Calculations on a surface O atom (bonded to Ga and 2 In; 2.9 Å below the adsorbate-free surface's top heavy atom) beside reacted (3-dimethylaminopropyl)dimethylindium (split into C6H15InN (on O) and CH3 (on In)) on clean surface of InGaZnO4 in the amorphous phase (θ = 0.86 nm⁻²) with r²SCAN+rVV10 (remark: one small patch, and a learned potential made the glass; other products may be lower) yield a bond length O-Ga of 1.85 Å, a shortest bond length O-In of 2.08 Å and a longest bond length O-In of 2.38 Å.